DFT results

C1 Ge7 (Pmm2) / r2SCAN / density 5.472 g/cm³ / mean distance to the nearest neighbour 2.232 Å / lattice constant a 3.815 Å / lattice constant b 7.671 Å / lattice constant c 5.396 Å / mean distance from the C site to its 4 nearest neighbours 2.107 Å
Co1 Ge1 Ti1 (P6_3/mmc) / PET-OMat-S (machine-learned potential) / volume 14 Å³/atom
W2NbIr (P42/mmc), on the lattice of Ta2NbIr / optB88-vdW / density of states within about 0.2 eV of the Fermi level 1.255 states/eV per atom
Ag1 Al2 Ti1 (P-6m2) / LDA / lowest optical phonon at the zone centre (negative if imaginary) 94.93 cm⁻¹
N2 Nb1 Ti1 (Pmma) / SCAN / density of states within about 0.2 eV of the Fermi level 0.476 states/eV per atom
Sr2AlNbO6 (Fm-3m) / LDA / volume 11 Å³/atom
Al1 La1 Ni1 (P4/nmm) / optB88-vdW / volume 20 Å³/atom
yttrium orthoaluminate (YAlO3) (R-3c) / WC (remark: doubtful: it includes the strain energy of another functional's geometry) / formation energy -3.4 eV/atom [experiment: YAlO3 (perovskite, Pnma): formation enthalpy -1813.4 kJ/mol (298 K)]
La3 Lu2 S3 Se3 Y1 (Cm) / r2SCAN+SOC / density of states within about 0.4 eV of the Fermi level 0.430 states/eV per atom / energy of mixing from LaYSeS and LaLuSeS in the R3m structure 1.616 meV/atom
Hf2CN4 (P-3m1), +2% uniaxial strain along [0001] / vdW-DF-cx / energy relative to the unstrained cell 4.070 meV/atom / uniaxial stress, positive in tension 5.405 GPa
Ga1 In1 S1 Te2 (Cc), ε_biax = -0.5% in the (001) plane / TASK / calculated smallest direct gap 2.301 eV
Mo5 Nb1 Pt2 (P-4m2) / PBEsol / density of states within about 0.2 eV of the Fermi level 1.111 states/eV per atom / shear modulus (Hill average) 98.94 GPa / Young's modulus (Hill average) 265.1 GPa / elastic constant C11 512.0 GPa / elastic constant C12 164.2 GPa / elastic constant C13 159.7 GPa
GePtO4 (I41md) / r2SCAN / lowest optical phonon at the zone centre (negative if imaginary) 71.24 cm⁻¹
Na1 O2 P1 Pt1 S2 (Ima2) / WC (remark: doubtful: the cell and its end members may not have kept one structure) / energy of mixing from NaPtPS4 and NaPtPO4 in the I4/mcm structure 40.96 meV/atom
Au5 Cu4 (I4/mmm) / r2SCAN / volume 15 Å³/atom
Br4 Cs5 H1 (I4/m) / PBEsol / elastic constant C44 3.21 GPa / highest zone-centre vibration of the computed cell 419.2 cm⁻¹ / Poisson's ratio (Hill average) 0.279 / longitudinal speed of sound in a polycrystal 2.252 km/s / transverse speed of sound in a polycrystal 1.247 km/s / elastic Debye temperature 117.1 K